First-principles data

gas-phase dissociation Sn(tBu) → Sn + tBu / B2GP-PLYP-D3(BJ)//ωB97X-D3(BJ) (remark: not checked against measurements; an atom's spin-orbit lowering may be too small) / BDE(0 K) 1.82 eV
gas-phase dissociation BH(OEt) → B(OEt) + H / ωB97M-V//ωB97X-D3(BJ) (remark: not checked against measurements) / BDE(0 K) 2.24 eV
vapor-phase elimination of atomic Br from RuBr(CO)2 to give Ru(CO)2 / ωB97M-V//ωB97X-D3(BJ) (remark: not checked against measurements) / BDE(0 K) 3.42 eV
gas-phase dissociation IrCp(CO)(SMe2) → IrCp(SMe2) + CO / PBE0-D3(BJ)//ωB97X-D3(BJ) (remark: not checked against measurements; a ground state's spin is unsure) / BDE(0 K) 3.12 eV
reaction C2F5CH=CH2(g) → CF3CFCHCH2(g) + F(g), parent molecule: 3,3,4,4,4-pentafluoro-1-butene / ωB97M-V//ωB97X-D3(BJ) (remark: not checked against measurements) / BDE(0 K) 4.43 eV
the gas-phase dissociation BMe2(NSi2H6) → BMe2 + NSi2H6 / B2GP-PLYP-D3(BJ)//ωB97X-D3(BJ) (remark: not checked against measurements) / BDE(0 K) 5.77 eV
the gas-phase dissociation EtCOOH → CH3CH2CO + OH, parent molecule: propionic acid / ωB97M-V//ωB97X-D3(BJ) (remark: not checked against measurements) / BDE(0 K) 4.67 eV
B(SiH3)2(g) dissociating to B(SiH3)(g) and SiH3(g) / ωB97M-V//ωB97X-D3(BJ) (remark: not checked against measurements; a structure keeps a stray imaginary mode) / BDE(0 K) 3.30 eV
gas-phase dissociation AlCl2(SMe) → AlCl2 + SMe / ωB97M-V//ωB97X-D3(BJ) (remark: not checked against measurements) / BDE(0 K) 3.83 eV
gas-phase dissociation Ir(EtCp)(CO)2 → Ir(EtCp)(CO) + CO / r2SCAN-D4//ωB97X-D3(BJ) (remark: not checked against measurements; a ground state's spin is unsure) / BDE(0 K) 3.10 eV
the gas-phase dissociation WH2Cl2 → WHCl2 + H / r2SCAN-D4//ωB97X-D3(BJ) (remark: not checked against measurements) / BDE(0 K) 2.97 eV
Ga(O2CH)2(g) dissociating to Ga(O2CH)(g) and O2CH(g) / CCSD(T)//ωB97X-D3(BJ) (remark: not checked against measurements) / BDE(0 K) 2.48 eV